When the reaction HCl(g) → HCl(surface, split or whole) on initially clean MgO(100) with 8.5 adsorbed HCl molecules per nm² (periodic surface cell, 1.41 nm² in area) is calculated with rev-vdW-DF2//r²SCAN+rVV10 (remark: not checked against measurements; a rebuilt layer, which a real surface needn't reach), the mean reaction energy (from zero up to this coverage) is -1.14 eV and the mean reaction energy (from 5.7 per nm² up to this coverage) is -1.08 eV.

When the reaction O(g) → O(surface) on Cu(111) slab, initially bare, with O surface coverage of 9.1 atoms per square nanometre (periodic surface cell, 0.66 nm² in area) is calculated with RPBE//r²SCAN+rVV10 (remark: r2SCAN+rVV10 missed its lab check; a rebuilt layer, which a real surface needn't reach), the mean reaction energy (from zero up to this coverage) is -4.03 eV.

When the reaction OH(surface) + 1/2 Cl2(g) → Cl(surface) + 1/2 O2(g) + 1/2 H2(g) on hydroxylated monoclinic HfO2(001), with 7.6 bridging OH per nm², after replacing 1.9 OH per nm² by Cl (1.05 nm² cell) is calculated with rev-vdW-DF2//r²SCAN+rVV10 (remark: not checked against measurements), the mean reaction energy (from zero up to this coverage) is 1.54 eV.

When the reaction Cl(g) → Cl(surface) on cubic TaN(100) + 5.2 Cl/nm² (adsorbed on the bare surface) (periodic surface cell, 0.77 nm² in area) is calculated with r²SCAN+rVV10 (remark: not checked against measurements; r2SCAN+rVV10's magnetism here may be an artefact; the starting surface has a lower form), the mean reaction energy (from zero up to this coverage) is -4.32 eV.

When the reaction O(surface) + F2(g) → 2 F(surface) + 1/2 O2(g) on initially clean α-Al2O3(0001) after 1:2 replacement of oxygen by fluorine (5.1 O nm⁻² replaced) (periodic surface cell, 1.37 nm² in area) is calculated with HSE06//r²SCAN+rVV10 (remark: not checked against measurements), the mean reaction energy (from zero up to this coverage) is -5.61 eV.

We ran RPBE//r²SCAN+rVV10 on the reaction H(surface) + 1/2 F2(g) → F(surface) + 1/2 H2(g) on H-terminated Si(100)-(2×1), one H per dimer atom, after substituting F for 1.7 H per nm² (periodic surface cell, 1.18 nm² in area) (remark: r2SCAN+rVV10 missed its lab check on metals) and found that its mean reaction energy (from zero up to this coverage) is -3.55 eV.

When the reaction HCl(g) → Cl(surface) + 1/2 H2(g) on initially bare Ag(100), after adsorbing 9.0 Cl per nm² (1.33 nm² cell) is calculated with rev-vdW-DF2//r²SCAN+rVV10 (remark: r2SCAN+rVV10 missed its lab check; a rebuilt layer, which a real surface needn't reach), the mean reaction energy (from zero up to this coverage) is -0.59 eV.

When the reaction O(surface) + 2 HCl(g) → 2 Cl(surface) + H2O(g) on initially bare amorphous InGaZnO4, after replacing 0.9 O per nm² by 2 Cl each (1.16 nm² cell) is calculated with rev-vdW-DF2//r²SCAN+rVV10 (remark: not checked against measurements; one patch of a glass that a learned potential made), the mean reaction energy (from zero up to this coverage) is -2.68 eV.